Simulation summary

MoSeTe (#186) | LDA | theoretical largest gap near EF: 0.676 eV | theoretical ε(lowest unoccupied) − ε(highest occupied): 0.676 eV
B4N3P (Amm2), neutral B vacancy (next to 2 N), 64-atom cell | HSE06 | theoretical largest gap near EF: 1.766 eV | theoretical ε(lowest unoccupied) − ε(highest occupied): 0.000 eV